Calculated properties

- tetragonal SnWO5 (I4mm): DFT (LDA) mean electron mass 1.28 m_e